{"formula": "NiSi2(111) deposited on InGaZnO4(11-20)", "xc": "r2SCAN+rVV10", "remark": "this method failed a lab check: work of separation", "ideal work of separation (W_sep) [J/m^2]": 1.60}
{"formula": "ScB12 in contact with InGaP2(110)", "xc": "r2SCAN", "interfacial energy [J/m^2]": 1.10}